Computed values

RPBE gives an ordered alloy with Hf on 1 of 16 Cu sites in Cu (Fm-3m) (neutral Cu15Hf cell of symmetry Im-3m) an average lattice parameter a referred to the host unit cell of 3.738 Å.

one-shot HSE06 on r2SCAN+rVV10 orbitals and geometries predicts that a free-standing (100) slab of polar orthorhombic (Pca21) ZrO₂ with 6 cation layers (polar axis c, 1×2 cell, bare, doped with 1 Ta for Zr and 1 N for O per 51 Å² cell, dopants in the middle layers) (remark: not checked against measurements; the doped film is only metastable; the k-mesh can miss a band edge) has an IP (average of both sides) of 8.18 eV, an electron affinity averaged over both surfaces of 3.16 eV and a calculated electronic band gap (counting any surface states) of 5.03 eV.

r²SCAN gives Sc solute at the bcc Mo Σ3 (110) twist boundary (sitting substitutionally on Mo positions, solute excess counted as 4.75 solute atoms per nm²) (remark: the solute's site lies off the boundary plane; the solute changed the boundary's structure) a shortest Sc–Sc interatomic distance of 2.73 Å, a nearest-neighbour Sc–Mo spacing (minimum) of 2.74 Å, a q_Bader(Sc solute) of 1.30 e and an expansion normal to the boundary relative to the clean boundary of 0.12 Å.

rev-vdW-DF2 predicts that the cleavage of SiHCl₃* into SiCl₃* and H* on the (100) face of Co/Si-terminated CoSi predosed with 0.6 iPr-dad per square nanometre (1.56 nm² cell, iPr-dad: 1,4-diisopropyl-1,4-diazabutadiene) (remark: this method missed its lab check on clean surfaces' barriers) has an activation energy from the adsorbed reactant of 0.27 eV and a transition-state energy relative to the gas-phase reactant of -1.55 eV.

HSE06 predicts that an Au substitutional on Si (Au_Si) in 4H-SiC (4H polytype, charge 0, spin 3/2, on the hexagonal site of Si, about C3v symmetry, nucleus: Si with 4 C at 1.85 to 1.89 Å, 3.11 Å from the atom with the most spin, mean of 6 alike) (remark: the isotropic part lacks core polarization) has a weakest principal silicon-29 hyperfine coupling of 3.34 MHz, a ²⁹Si hyperfine parameter A2 (principal values ordered by magnitude) of 4.21 MHz and a largest-magnitude principal component of A(²⁹Si) of 4.26 MHz.

r²SCAN predicts that the Cl dopant at the O site of amorphous In-Zn-O with cation ratio In:Zn = 5:1 (remark: a learned potential made the glass; not checked against measurements; the sites that gave a value needn't be typical; some of the neutral vacancies are shallow in r2SCAN, and may ionise in a larger cell) has a standard deviation over sites of the Fermi level, counted upwards from the conduction band minimum, at which the ion takes two electrons and parts into a neutral O vacancy and a distant ion (charge +1) of 0.47 eV.

ωB97M-V//r2SCAN+rVV10 predicts that the ligand transfer F* + SiHCl(CH3)2 → H* + SiFCl(CH3)2, which hands H to a top Si atom (originally bonded to 3 O and 1 F) on α-cristobalite SiO₂(101) at a surface fluorine density of 4.9 nm⁻² (1.63 nm² surface cell) (remark: r2SCAN+rVV10 missed its lab check on barriers) has an intrinsic barrier from the adsorbed state of 1.83 eV, an energy of the TS referenced to the separated reactants of 1.42 eV, an Ea,rev (from the adsorbed products) of 1.89 eV and an effective barrier including desorption, defined as the largest rise from any state to a later state of 1.83 eV.

r2SCAN on r2SCAN+rVV10 geometries gives intact adsorbed SiH2(NEt2)2 on clean Ir(111) (surface coverage 0.63 nm⁻²) (remark: at best metastable, as a reacted form is lower) a work function of the adsorbate-covered surface of 4.45 eV.

ωB97M-V//r2SCAN+rVV10 gives the reaction Sc(OH)3* → Sc vacancy + Sc(OH)3(g) at a top Sc atom (originally bonded to 5 F) on 5-fold site on the ScF₃(100) surface (1.62 nm² surface cell) (remark: not checked against measurements; includes a rearrangement of the surface; the vacancy's form may be peculiar to r2SCAN+rVV10) an energy to desorb the etch product of 5.75 eV.

r2SCAN + Landauer transport gives Ta substitutionals on Si sites at the (113) TB in C54 TiSi₂ (1.4 solute atoms nm⁻², cell setting with a shortest and c longest) (remark: this method missed its lab check on pure metals' clean boundaries; may not be converged) a ΔRA relative to the clean boundary of 0.060 fΩ m², an ASR (area-specific resistance) of 1.73 fΩ m², an average electron reflection coefficient of 51.0 % and a Landauer conductance per unit cross-sectional area of 0.2944 ×10¹⁵ S/m².

rev-vdW-DF2 predicts that atomic P on the Rh(111) surface (1.8 P atoms/nm², most stable site) has a height h of P above the top atoms of the bare surface of 1.62 Å, a nearest P–Rh separation of 2.25 Å and a q_Bader(P) of 0.20 e.

HSE06 ΔSCF on r2SCAN+rVV10 geometries gives an O atom (in C4H13HfN2O; bonded to H and Hf, and to Hf of the surface) of the adsorbed product of the step O-Hf(NMe2)3* + H2O → O-Hf(NMe2)2(OH)* + HNMe2 (earlier: Hf(NMe2)4 binds at O-H and loses NMe2 as HNMe2) on OH-terminated m-HfO₂(001) (7.6 bridging OH nm⁻²) (surface coverage 0.95 nm⁻²) (remark: not checked against measurements; the product may have lower forms) an EB(O 1s) − EB(O 1s of O bonded to 2 H in gas-phase H₂O) of -2.96 eV.

HISS predicts that a regular O atom (as a self-trapping site) near the interface of SiO2 on the polar faces of 4H-SiC (model 3) (1.1 Å into the amorphous SiO₂ from interface 1, the Si face (0001) of 4H-SiC against SiO₂, site bonded to 2 Si) (remark: one site in one model; shallow levels aren't counted) has a q (stable for all EF in the 4H-SiC gap) of 0.00 e.

r²SCAN gives a dangling bond of As3≡Ga• type near the In₀.₅Ga₀.₅As(110)/Al₂O₃ interface (1.2 Å into the In0.5Ga0.5As from interface 1, the upper (110) face of In0.5Ga0.5As against Al2O3, total charge 0, reaction: Ga-H → bare Ga + H in a nearby bond) (remark: one path at one site in one model; the bonds that change differ from those named; an end point may not be fully relaxed; not checked against measurements) a forward activation energy of 1.43 eV.

TASK on r2SCAN geometries gives InAlP2 (P-4m2) with Si on 6.25% of the P sites (1.4×10²¹ cm⁻³) (ordered alloy, periodic array of neutral dopants, at the undoped r2SCAN lattice, no spin-orbit coupling) (remark: not checked against measurements) a distance of EF below the VB edge (undoped host, equal number of holes, jellium countercharge) of 0.303 eV.

binary-encounter-Bethe (BEB) theory on Hartree-Fock orbitals with an ωB97M-V threshold predicts that gaseous Sn(SiH3) (name: (silyl)tin) (remark: this method missed its lab check) has a peak electron-impact total ionization cross section (TICS) of 10.0 Å².

binary-encounter-Bethe (BEB) theory on G0W0 levels//ωB97X-D3(BJ) predicts that gaseous InMe2(CH2tBu) (name: dimethyl(neopentyl)indium) (remark: not checked against measurements) has a total electron ionization cross section at 10 eV of 0.355 Å², a total electron ionization cross section at 12 eV of 1.16 Å², a total electron ionization cross section at 15 eV of 3.93 Å², a total electron ionization cross section at 20 eV of 9.95 Å², a total electron ionization cross section at 30 eV of 18.4 Å² and a total electron ionization cross section at 50 eV of 25.1 Å².

r2SCAN+rVV10 predicts that ZrO₂ in space group Pca2₁ (No. 29) (epitaxially strained to the (101) plane of the polar phase at +2% biaxial strain, in its own lowest-energy orientation) (remark: not checked against measurements) has a shortest lattice parameter of the pseudocubic cell of 5.091 Å, an intermediate pseudo-cubic cell parameter of 5.162 Å and a maximum pseudocubic lattice parameter of 5.281 Å.

r²SCAN gives the (111) surface plane of LiF (Fm3̄m) (step-cut slab, t = 16.1 Å, 2D cell parameters 5.64 Å, 5.64 Å and 60°, on one side, Li at 2.04 Å inward of the atom nearest the vacuum) (remark: a lower structure may be missing; may depend on the slab's thickness) a net Bader charge of 0.91 e and a nearest Li–F separation of 1.908 Å.

G0W0@ωB97X-D3(BJ)//ωB97X-D3(BJ) gives gaseous AlMe(acac) (name: (acetylacetonato)(methyl)aluminium) (remark: not checked against measurements) an electron binding energy of occupied level 1, numbered downward from the highest with degenerate levels taken together of 6.4 eV, an electron binding energy of occupied level 2, numbered downward from the highest with degenerate levels taken together of 9.5 eV, an electron binding energy of occupied level 3, numbered downward from the highest with degenerate levels taken together of 10.2 eV, an electron binding energy of occupied level 4, numbered downward from the highest with degenerate levels taken together of 10.6 eV, an electron binding energy of occupied level 5, numbered downward from the highest with degenerate levels taken together of 10.8 eV and an electron binding energy of occupied level 6, numbered downward from the highest with degenerate levels taken together of 12.4 eV.

r²SCAN gives a Ga atom (with a share of the trapped electrons; neighbours O at 1.85, 1.87 and 1.94 Å; nearest metal Ga at 2.59 Å; 3.73 Å from the defect) at interstitial H (charge -1; as a hydroxyl; nearest metals Zn at 2.2 Å, Zn at 2.4 Å, Ga at 2.5 Å, Ga at 3.0 Å and Ga at 3.0 Å) in amorphous Ga-Zn-O with Ga:Zn = 1:1 (remark: a learned potential made the glass; metals trap two of the electrons; includes a lasting rearrangement of the glass) a defect-induced increase in the s-electron population of the atom's sphere of 0.08.

HSE06 gives a Mn substitutional on In (Mn_In) in ZnInGaO₄ (R3m) (ordered model, q = +1, spin moment 3 μB) (remark: its small supercell probably lowers the symmetry) a smallest eigenvalue of the on-site force-constant matrix of Mn of 20.2 eV/Å², an intermediate principal on-site spring constant k_mid of manganese of 24.5 eV/Å² and an on-site spring constant k_max of manganese in the direction of greatest stiffness of 24.6 eV/Å².

HSE06 on r2SCAN geometries predicts that an O atom (bonded to 1 Ga and 2 Zn; to 1 Ga and 3 Zn without the defect; 2.61 Å from the defect) at interstitial H (charge -1; as H on metal; nearest metals Zn at 1.6 Å, In at 1.9 Å, In at 2.8 Å, Ga at 3.1 Å and In at 3.4 Å) in amorphous indium gallium zinc oxide with an atomic ratio of In:Ga:Zn = 3:2:1 (remark: such values missed their lab check; a learned potential made the glass; usually not the lowest form at this charge; includes a lasting rearrangement of the glass) has a ¹⁷O QCC (C_Q) of 4.15 MHz.

binary-encounter-Bethe (BEB) theory on G0W0 levels//ωB97X-D3(BJ) gives gaseous BCl2(dmp) (name: dichloro(3-dimethylaminopropyl)borane) (remark: not checked against measurements) a total electron ionization cross section at 70 eV of 25.6 Å², a total electron ionization cross section at 100 eV of 24.7 Å², a total electron ionization cross section at 200 eV of 19.3 Å², a total electron ionization cross section at 500 eV of 11.2 Å² and a total electron ionization cross section at 1000 eV of 6.72 Å².

rev-vdW-DF2 gives the reaction Co(iPr-amd)2* + H* → Co(iPr-amd)* + HiPr-amd* on Co/Si-terminated CoSi2(110) (HiPr-amd: N,N'-diisopropylacetamidine, iPr-amd: N,N'-diisopropylacetamidinate) (remark: the saddle is only one stage's, and another may be higher; the barrier may be far too high, as the path may not begin at the reactant's lowest pose; DFT didn't follow the whole path) a transition-state Co–N bond length for the bond being broken of 1.96 Å, a N-H bond length in the transition state (forming bond) of 1.52 Å, a TS imaginary mode frequency with a frozen slab (absolute value) of 1171 cm-1, a q_Bader(ads) at the TS of -0.51 e and a change in forward activation energy on including zero-point energy of -0.07 eV.

ωB97M-V/SMD//B3LYP-D4 with no outer waters gives aqueous [Ru(C2H3O2)(OH)3(H2O)2] (octahedral, triplet, ligand bound by 1 carboxyl O; ligand, in any protonation state: acetate) a Wiberg bond index (WBI) for Ru–O(carboxyl) of 0.35, a lowest Ru–hydroxide bond order (Wiberg) of 0.69, a maximum Ru–OH Wiberg bond index of 0.79, a lowest Ru–OH2 Wiberg bond index of 0.25 and a largest Wiberg index between ruthenium and any aqua ligand of 0.29.

HSE06-D3//r2SCAN+rVV10 gives Cl2 adsorbed on Ge(100)-(2×1), with one OH and one H on each dimer, and every OH on the same side of the row (coverage 0.78 per nm², reacted: split into Cl (on Ge) and Cl (unbound), 1 Cl-Cl bond opened) (remark: not checked against measurements; other products may be lower) an adsorption energy with surface reaction, referenced to the gas-phase molecule (exothermic negative) of -3.16 eV.

CCSD(T)//ωB97X-D3(BJ) gives the addition WO₂Cl₂(g) + HCOOH(g) → WO(HCOO)(OH)Cl₂(g) (remark: not checked against measurements; part of the path wasn't followed, so the barrier may be higher; its basis overbinds saddles with such heavy atoms, so the barrier is probably too low) a H(TS) − ΣH(isolated starting reactants) at 298 K for step 2 of 2 on the singlet path of -23.8 kJ/mol.

r2SCAN+rVV10 gives brittle cleavage parallel to the (0001) crystallographic plane of HfSe₂ (P3̄m1) (1T polytype, cleaved between atomic planes 3.10 Å apart, Se-terminated on both sides) (remark: on a k-mesh that may miss the band edges) a calculated band gap at a rigid opening of 1.05 Å of 0.81 eV, a calculated band gap at a rigid opening of 1.4 Å of 0.82 eV, a calculated band gap at a rigid opening of 1.9 Å of 0.82 eV, a calculated band gap at a rigid opening of 2.6 Å of 0.83 eV and a calculated band gap at a rigid opening of 3.6 Å of 0.83 eV.

ωB97M-V//ωB97X-D3(BJ) predicts that gaseous ZrF3(NCMe) (name: (acetonitrile)trifluorozirconium) (remark: not checked against measurements) has an adiabatic electron affinity EA_ad of 2.15 eV.

r2SCAN+rVV10 predicts that a single Ga adatom on the Ag(111) surface has a nearest-neighbour distance to Ag at the saddle point for the most facile hop of 2.59 Å, a height h at the TS of the most favorable hop, above the top atom of the clean surface of 2.07 Å, a Bader charge at the saddle point of the lowest-barrier hop of 0.33 e and an abs(μ_spin) on the adatom (Hirshfeld, easiest-hop saddle) of 0.00 μ_B.

DD-RSH-CAM predicts that a K substitutional on Sb (K_Sb) in stibnite Sb₂S₃ (Wyckoff position 4c, coordinated by 6 S at an average distance of 2.84 Å) has a (2-/0) thermodynamic transition level above the valence band edge of 0.56 eV and a (2-/0) thermodynamic transition level below the conduction band edge of 1.25 eV.